First-principles data

At the r2SCAN+rVV10 level, cubic F3O4SSb [#198] (remark: or more) shows an effective hole mass mh* along the direction of smallest mass of 50.00 mₑ and a hole effective mass in the heaviest direction of 50 mₑ.